{"compound": "AuH2K", "space_group": "I4/mcm", "method": "hybrid DFT (HSE06)", "calculated smallest direct band-gap energy Eg,dir [eV]": 2.72}
{"compound": "SbSeI", "space_group": "R-3m", "method": "hybrid DFT (HSE06)", "calculated smallest direct band-gap energy Eg,dir [eV]": 1.07}
{"compound": "CuLuP2Se6", "space_group": "P2_1", "method": "hybrid DFT (HSE06)", "calculated smallest direct band-gap energy Eg,dir [eV]": 2.49}
{"compound": "O2SSc2", "space_group": "P6_3/mmc", "method": "DFT (PBE)", "calculated smallest direct band-gap energy Eg,dir [eV]": 2.75}